First-principles data

r2SCAN+rVV10 gives Si(OEt)4 adsorbed on Mo(110), with half a layer of O in threefold hollows (2×1) (non-dissociative adsorption, θ = 0.89 nm⁻²) (remark: at best metastable, as a reacted form is lower in r2SCAN+rVV10) a minimum O-Mo distance between adsorbate O and surface Mo of 2.51 angstrom, a largest change in d(C–O) from the free to the adsorbed molecule of 0.044 angstrom and a largest change in d(Si–O) from the free to the adsorbed molecule of 0.043 angstrom.